First-principles data

[HSE06-D3(BJ)//r2SCAN+rVV10 with a CCSD(T) cluster correction] otherwise chlorine-covered, 2×1-reconstructed (001) surface of silicon, reaction NH3(g) → NH2* + H* (dissociative adsorption) at the two atoms of one dimer (bare Si and bare Si), slab area 2.36 nm² per cell (remark: not checked against measurements): energy change on reactant adsorption (adsorbed minus separated) = -1.94 eV, relative energy of the product (non-interacting reactants taken as zero) = -2.60 eV
[RPBE//r2SCAN+rVV10] Si0.5Ge0.5(100)-(2×1), with one H on each dimer atom, reaction Si-H* + AlMe3 → Si-AlMe2* + CH4 (ligand exchange on a hydrogen-ended surface), 1.22 nm² cell (remark: not checked against measurements; one random arrangement of the alloy): energy of adsorption before reaction, with negative values for bound states = 0.24 eV, reaction energy with both reactants and products at infinite separation = -0.44 eV, ΔE_rxn from the separated reactants to the adsorbed products, prior to desorption = -0.23 eV, desorption energy of the volatile product = -0.22 eV
[r2SCAN+rVV10] alpha-cristobalite SiO2 (101) surface, single silanol coverage 4.9 /nm², reaction O-H* + Ru(EtCp)(dmpd) → O-Ru(EtCp)* + Hdmpd (first ligand exchange; dmpd = 2,4-dimethylpentadienyl), periodic surface cell, 1.63 nm² (remark: not checked against measurements): energy of adsorption before reaction, with negative values for bound states = -1.02 eV, reaction energy with both reactants and products at infinite separation = 1.46 eV, energy of the separated products relative to the separated reactants, at the best site found = 1.03 eV, ΔE_rxn from the separated reactants to the adsorbed products, prior to desorption = -0.61 eV, desorption energy of the volatile product = 2.07 eV
[RPBE//r2SCAN+rVV10] β-Si3N4 (0001) surface with NH2 and NH densities of 6.0 and 6.0 nm⁻², respectively, reaction N-H* + AlEt3 → N-AlEt2* + C2H6 (first ligand exchange), periodic surface cell, 1.50 nm² (remark: not checked against measurements): energy of adsorption before reaction, with negative values for bound states = -0.24 eV, reaction energy with both reactants and products at infinite separation = -0.78 eV, energy of the separated products relative to the separated reactants, at the best site found = -0.61 eV, ΔE_rxn from the separated reactants to the adsorbed products, prior to desorption = -0.51 eV, desorption energy of the volatile product = -0.28 eV